First-principles data

| Formula | System | Functional | Remark | ¹⁷O quadrupolar coupling constant C_Q [MHz] |
|---|---|---|---|---|
| amorphous InGaZnO4 of low density (5.53 g/cm³) | O atom (bonded to 3 In and 1 Zn; to 3 In without the defect; 3.64 Å from the defect) at interstitial H (charge +1; as a hydroxyl; nearest metals Zn at 2.6 Å, In at 2.7 Å, In at 2.8 Å, Ga at 3.2 Å and Ga at 3.2 Å) | LAK on r2SCAN geometries | such values missed their lab check; a learned potential made the glass; includes a lasting rearrangement of the glass | 1.67 |